First-principles data

Crystal	System	Functional	Bond length from Ce to the ligand's carboxyl O [Å]	Bond length from Ce to the ligand's alcohol OH [Å]	Shortest bond length from Ce to water [Å]	Longest bond length from Ce to water [Å]
aqueous [Ce(C3H5O3)(H2O)7]²⁺ ion	tricapped trigonal prismatic, doublet, ligand bound by 1 alcohol OH and 1 carboxyl O, protonated at coordinated alcohol O; ligand, in any protonation state: L-lactate	B3LYP-D4/C-PCM with no outer waters	2.449	2.541	2.599	2.649